Simulation summary

According to r2SCAN, the manganese scandium hafnium sulfide MnSc₂HfS₆ (#146) has an average Bader volume per Mn atom of 11.8 Å^3, an average Bader volume per Sc atom of 10.2 Å^3, an average Bader volume per Hf atom of 12.3 Å^3 and an average Bader volume per S atom of 27.4 Å^3.